Computed values

Sr5N2Se2 (C2/m); DFT (r2SCAN); hole mass (harmonic mean over directions) 1.688 m_e
monoclinic Ge5Pb3Se2Te6 (Cm, No. 8), +1% [100] uniaxial strain, lateral dimensions fixed; DFT-PBEsol (remark: doubtful: the gap is so narrow that the bands may be inverted); hole mass (harmonic mean over directions) 0.122 m_e